| Crystal | Space group | System | Theory | Energy difference ΔE with respect to the unstrained lattice [meV atom⁻¹] | Uniaxial stress (tension positive) [GPa] |
|---|---|---|---|---|---|
| ordered Y<sub>2</sub>Mg<sub>0.5</sub>Zn<sub>0.5</sub>S<sub>4</sub> | F-43m, cubic | uniaxially strained by +1.5% along [111] | MACE-MPA-0 (machine-learned potential) | 1.258 | 1.112 |